First-principles data

GaAlAs2 (P-4m2) with Se on 3.12% of the As sites (6.8×10²⁰ cm⁻³) (ordered alloy, periodic array of neutral dopants, at the undoped r2SCAN lattice, no spin-orbit coupling) was studied in TASK on r²SCAN geometries (remark: not checked against measurements; the sampled k-points may miss some valleys), where its Fermi level above the conduction band edge (undoped host with as many electrons in jellium) equals 0.459 eV.

Within HISS, a Hg-on-Ti substitution in rutile (TiO$_{2}$) (total spin moment of 0 μB in the +2 charge state and 1 μB in the +1 charge state) (remark: one charge is never the lowest (negative U); depends on the cell's size; such values missed their lab check) is found to have an emission width at 0 K (electron capture at charge +2) of 0.67 eV.